DFT results

Formula	Case	Method	Remark	Initial-state Ga 1s binding energy relative to the average for gallium in the defect-free film [eV]	Initial-state Ga 1s core-level shift (CLS) from the same atom's binding energy in the pristine structure [eV]
amorphous phase of In-Ga-Zn-O with 1:1:2 cation stoichiometry	Ga atom (bonded to 4 O; 3.65 Å from the defect) at interstitial H (charge +1; as a hydroxyl; nearest metals Zn at 2.5 Å, Zn at 2.6 Å, Zn at 2.6 Å, Zn at 2.9 Å and Zn at 3.0 Å)	r2SCAN meta-GGA	not checked against measurements; a learned potential made the glass; includes a lasting rearrangement of the glass; without the cell's charged background, about 0.2 eV higher per unit of positive charge; with the core hole its sign may differ	-0.08	-0.06
amorphous phase of In-Ga-Zn-O with 2:3:1 cation stoichiometry	Ga atom (bonded to 4 O; 2.35 Å from the defect) at interstitial H (charge +1; as a hydroxyl; nearest metals Ga at 2.4 Å, In at 2.6 Å, In at 2.9 Å, Zn at 3.0 Å and Ga at 3.1 Å)	r2SCAN meta-GGA	not checked against measurements; a learned potential made the glass; includes a lasting rearrangement of the glass; without the cell's charged background, about 0.2 eV higher per unit of positive charge; with the core hole its sign may differ	0.22	0.36
amorphous phase of In-Ga-Zn-O with 1:2:1 cation stoichiometry	Ga atom (bonded to 5 O; 3.90 Å from the defect) at an O vacancy (charge +2; the missing O was bonded to 3 Ga; nearest metals Ga at 2.0 Å, Ga at 2.1 Å, Ga at 2.2 Å, Zn at 2.7 Å and Zn at 3.1 Å)	r2SCAN meta-GGA	not checked against measurements; a learned potential made the glass; without the cell's charged background, about 0.2 eV higher per unit of positive charge; with the core hole its sign may differ	-0.29	-0.19
amorphous phase of InGaZnO₄ (3 K/ps quench)	Ga atom (bonded to 4 O; 3.24 Å from the defect) at an O vacancy (charge +2; the missing O was bonded to 1 In and 2 Ga; nearest metals Ga at 2.2 Å, In at 2.5 Å, Ga at 2.7 Å, Ga at 3.2 Å and In at 3.7 Å)	r2SCAN meta-GGA	not checked against measurements; a learned potential made the glass; includes a lasting rearrangement of the glass; without the cell's charged background, about 0.2 eV higher per unit of positive charge; with the core hole its sign may differ	0.14	0.01